| crystal | case | functional | remark | quadrupole coupling eQVzz/h of ⁹¹Zr [MHz] |
|---|---|---|---|---|
| m-ZrO2 | Zr self-interstitial, charge -1, spin 1/2, about C1 symmetry, nucleus: Zr with 7 O at 2.04 to 2.29 Å, 3.37 Å from the atom with the most spin | r2SCAN on HSE06 geometries | not checked against measurements | -27.9 |